| Formula | System | Theory | Remark | log10 uptake rate on Cu(111) minus log10 uptake rate on Si₃N₄ at 150 °C |
|---|---|---|---|---|
| uncovered Cu(111) vs. NH₂/NH-terminated amorphous Si₃N₄ (4.3 and 4.3 per nm² respectively) | initial uptake of tetrakis(tert-butoxo)hafnium after the inhibitor 3-hexyne (100 Pa; a layer with a one-molecule gap in each cell wherever it stays), precursor at 10 Pa | transition-state theory on optB88-vdW//r2SCAN+rVV10 (no better than guessing on published processes) | r2SCAN+rVV10 missed its lab check on sticking probabilities; first steps on ideal surfaces, not a film's selectivity; one patch of a glass that a learned potential made; the slab has a lower form; this approach missed its lab check on selectivity; uptake on Cu(111) is rough | -0.5 |